| formula | symmetry | method | density [g/cm³] | energy above competing phases [meV/atom] | states at Fermi level [per eV per atom] | measured |
|---|---|---|---|---|---|---|
| 1T-RhTe2 | P-3m1 | optB86b-vdW | 8.22 | 27 | 0.56 | density 8.26 g/cm³ (X-ray density) |